Calculated properties

According to BLYP, Sc at the Zr position (ScZr) (site 1 of 2) in ZrSiC2 in P3m1 (1 of 8 replaced) (remark: doubtful: it includes the strain energy of another functional's geometry) has an energy of substitution of 0.70 eV. At the DFT (PBE) level, Li2NbBiO6(11-20) surface in R-3 (film 7.9 angstroms in thickness) shows a mean NN distance of 1.948 Å, a height difference between the highest and lowest nuclei in the film of 7.243 Å and a closest atom–atom distance of 1.772 Å.